DFT-LDA gives InNH2 [P3m1] a V/N of 12.1 Å^3/atom.